At the PBEsol level, CsRbGeBr3Cl in I4mm shows a bulk elastic modulus of 18 GPa.

At the PET-OMAD-S (machine-learned potential) level, AlB4N5 in I-4m2 shows a bulk elastic modulus of 316 GPa.

According to PBEsol, Zr8ZnCdGa2 in P422 has a bulk elastic modulus of 110 GPa.

At the PBEsol level, scandium monosulfide (ScS) in P6_3/mmc shows a bulk elastic modulus of 109 GPa.

At the PET-OMat-S (machine-learned potential) level, CuZr2As3 in P-4m2 shows a bulk elastic modulus of 106 GPa.

At the PET-MAD-S 1.6 (machine-learned potential) level, Ba4Cu2Sb3P in Cm shows a bulk elastic modulus of 35 GPa.

According to r²SCAN, platinum diselenide (PtSe2) in Fd-3m has a bulk elastic modulus of 49 GPa.

At the PBEsol level, calcium orthogermanate (Ca2GeO4) in Pbam shows a bulk elastic modulus of 138 GPa.

At the SG4 level, In3GaP2Sb2 in Cm shows a bulk elastic modulus of 55 GPa.

According to PBEsol, Ir4Ga3Si in P4/mmm has a bulk elastic modulus of 242 GPa.

At the PET-OMat-S (machine-learned potential) level, ZrPtNiGa in P-6m2 shows a bulk elastic modulus of 158 GPa.

At the r²SCAN level, SrZnF5 in C2/c shows a bulk elastic modulus of 62 GPa.

According to PET-OMat-S (machine-learned potential), CaPdGa2Pb in I4mm has a bulk elastic modulus of 53 GPa.

At the PBEsol level, CsNaIn2Br4 in P2/m shows a bulk elastic modulus of 18 GPa.

According to MACE-MPA-0 (machine-learned potential), YRu2GeAs in I4mm has a bulk elastic modulus of 137 GPa.

According to PET-OMAD-S+D3(BJ) (machine-learned potential), Cd2Ga2S5 in P-3m1 has a bulk elastic modulus of 53 GPa.

At the PBEsol level, YTiC in P4/nmm shows a bulk elastic modulus of 112 GPa.

According to PET-OMAD-S (machine-learned potential), AgAl7 in P4/mmm has a bulk elastic modulus of 84 GPa.

According to PBEsol, NbTa2Ru3 in Cmmm has a bulk elastic modulus of 250 GPa.

According to PBEsol, Rb2VCl3F in Immm (remark: not the ground state) has a bulk elastic modulus of 30 GPa.

At the SevenNet-0 (machine-learned potential) level, Sr2Au in Fm-3m shows a bulk elastic modulus of 24 GPa.

According to LDA, CaTlSeCl in R3m has a bulk elastic modulus of 29 GPa.

According to optPBE-vdW, LaAuN in P4/nmm has a bulk elastic modulus of 107 GPa.

According to PET-OMat-S (machine-learned potential), Ti4NiPd in P4/mmm has a bulk elastic modulus of 135 GPa.

According to PBEsol, BaPd2Au in R-3m has a bulk elastic modulus of 61 GPa.

At the MACE-MPA-0 (machine-learned potential) level, Zr4PtCu in I422 shows a bulk elastic modulus of 120 GPa.

According to rigid-ion Morse (force field), Ca2MgO3 in P-3m1 has a bulk elastic modulus of 130 GPa.

According to PBEsol, ZnCd3SeTe3 in Pmm2 has a bulk elastic modulus of 46 GPa.

At the MACE-MPA-0 (machine-learned potential) level, Ti2W2C3 in C2/m shows a bulk elastic modulus of 255 GPa.

At the PBEsol level, Cd2Hg2SSe3 in Pm shows a bulk elastic modulus of 53 GPa.

At the PET-OMAD-S (machine-learned potential) level, ScRhIn5 in P4/mmm shows a bulk elastic modulus of 80 GPa.

At the LDA level, Cd3SSeTe in Cm shows a bulk elastic modulus of 54 GPa.